Compound  Space group  Method  Result
Ta5ReSe3  Pmmn  r2SCAN+rVV10  formation energy per atom -0.52 eV/atom
Rb2PtBr5  P4/mmm, No. 123  r2SCAN+rVV10  mass density 4.61 g/cm^3; energy relative to the most stable decomposition products 43 meV/atom; cohesion energy 3.11 eV/atom
CaNH  Cmcm, No. 63  DFT (PBE)  volume per atom 13.2 Å3/atom
SrZn2P2  P-3m1, No. 164  DFT (r2SCAN)  formation energy per atom -0.84 eV/atom